r²SCAN predicts that BeCd₂O₃ (110) (No. 36) (10.0 Å thick) has an ionisation energy of 5.50 eV. HSE gives the (10-10) surface of CdGa2HfO6 (P-3m1) (8.9 Å film) an ionisation energy of 6.56 eV. SOGGA predicts that RbNa₂H₃ (010) (No. 71) (9.5 Å thick) has an ionisation energy of 3.97 eV. rev-vdW-DF2 gives a nanosheet of La₂GeI₂ (No. 166) (3 ML) an ionisation energy of 5.01 eV. r²SCAN predicts that Ag₂GeS₂Te (010) (No. 44) (17.8 Å thick) has an ionisation energy of 5.18 eV. LDA gives Pb₃SnS₂Se₂ (110) (No. 123) (8.9 Å thick) an ionisation energy of 4.45 eV. TM gives SrMgSn (001) (No. 62) (13.1 Å thick) an ionisation energy of 2.39 eV. WC gives SrCu₂Se₂ (101̄1) (No. 164) (9.5 Å thick) an ionisation energy of 3.68 eV. HISS gives Ti₃Pt₂NiSi₃ (010) (No. 44) (12.2 Å thick) an ionisation energy of 4.68 eV. TASK predicts that KHBr₂ (100) (No. 140) (14.5 Å thick) has an ionisation energy of 7.22 eV. r2SCAN+D3(BJ) gives a nanosheet of 16H polytype of CdI₂ (No. 186) (3 ML) an ionisation energy of 6.62 eV. GGA-PBEsol gives the (100) surface of BaCaTe4 (P4/nbm) (13.8 Å film) an ionisation energy of 4.43 eV. r²SCAN gives Ca₃N₂ (112̄0) (No. 164) (7.7 Å thick) an ionisation energy of 2.87 eV. r²SCAN gives YScN₂ (010) (No. 12) (5.0 Å thick) an ionisation energy of 2.82 eV. TASK gives LuHOSe (010) (No. 11) (3.9 Å thick) an ionisation energy of 5.12 eV. GGA-PBEsol predicts that SrZnAsF (100) (No. 129) (8.1 Å thick) has an ionisation energy of 3.65 eV. HSE gives Cd₄S₃Te (112̄0) (No. 160) (10.6 Å thick) an ionisation energy of 5.89 eV. GGA-PBEsol gives AgAsO₃ (110) (No. 12) (12.2 Å thick) an ionisation energy of 6.23 eV. LDA gives KHSeO₃ (001) (No. 2) (11.7 Å thick) an ionisation energy of 5.60 eV. HSE predicts that CsCaMnCl₆ (100) (No. 5) (3.5 Å thick) has an ionisation energy of 7.79 eV. WC predicts that MgCdHg₂Te₄ (112̄0) (No. 160) (11.5 Å thick) has an ionisation energy of 5.09 eV. HISS predicts that Ba₂AuN (112̄0) (No. 160) (4.0 Å thick) has an ionisation energy of 3.34 eV. GGA-PBEsol predicts that the (110) surface of Cu2CdSiS2Se2 (Fmm2) (5.5 Å film) has an ionisation energy of 5.78 eV. GGA-PBEsol predicts that Rb₂AgNbS₄ (010) (No. 70) (13.5 Å thick) has an ionisation energy of 4.84 eV.